Simulation summary

surface reaction SiI2CH3_ads → CH3_ads + SiI2_ads at the Si/Ti-terminated (0001) surface of Ti5Si3 by harmonic transition-state theory on RPBE//rev-vdW-DF2 (remark: the program warned about an electronic state) -> log10 of the forward rate constant in s⁻¹ (200 °C) -2.9, log10 of the forward rate constant in s⁻¹ (300 °C) 0.0, log10 of the forward rate constant in s⁻¹ (400 °C) 2.0, log10 of the backward rate constant in s⁻¹ (300 °C, per site at unit coverages) -3.5
Al_Si defect near the polar-face SiO2/4H-SiC interface, SiO2 on Si-face 4H-SiC(0001), interface 1, 5.9 Å deep in the 4H-SiC, site with 4 C neighbours by HSE06 (remark: one site in one model) -> net spin moment (charge state -1) 0.00 μB, length of the Al atom's shortest bond, to C (charge state -1) 1.935 Å, intrinsic atomic orbital (IAO) charge of the Al atom (charge state -1) 0.77 e
monoclinic zirconium dioxide, defect pair of a Ge-on-Zr substitution and F at an interstitial site, charge 0, spin 1/2, about C1 symmetry, nucleus: Zr with 7 O at 2.08 to 2.36 Å and 1 F at 2.15 Å, 2.21 Å from the atom with the most spin by HSE06 (remark: a lower, rearranged state exists; the sign means little, as η is near 1) -> quadrupole coupling eQVzz/h of ⁹¹Zr -27.7 MHz, field-gradient asymmetry η 0.94
amorphous In-Ga-Zn oxide (In:Ga:Zn = 1:1:2), O atom (bonded to 2 Ga and 1 Zn; 3.30 Å from the defect) at interstitial H (charge -1; as a hydroxyl; nearest metals Ga at 2.3 Å, Zn at 2.5 Å, Ga at 2.5 Å, Ga at 2.8 Å and Zn at 3.0 Å) by r2SCAN (remark: such values missed their lab check; a learned potential made the glass; metals trap two of the electrons, and in HSE06 such forms are almost never as stable as charge +1; includes a lasting rearrangement of the glass) -> quadrupole coupling C_Q of ¹⁷O 5.08 MHz, field-gradient asymmetry η 0.24